Simulation summary

| Formula | Symmetry | Method | Remark | Electron effective mass [m0] |
|---|---|---|---|---|
| GeSb2Se2Te2 | R3m | PW91 | doubtful: the gap is so narrow that the bands may be inverted | 0.13 |
| Cs3KNa4Se4 | No. 215 | RPBE | - | 0.32 |